DFT results

With DFT (LDA), we obtain for hafnium germanate (HfGeO4) [Cmmm] ((001) plane strained biaxially by +2%) an effective mass of electrons of 0.35 mₑ.